First-principles data

When silicon ditelluride (SiTe₂) [P3̄m1] is calculated with LDA, the volume is 26.0 Å³/atom.